Calculated properties

Sn3GeSi2N8 (Pm), +0.75% strain applied along the [010] axis by GGA-PBE => electron band mass 0.23 m₀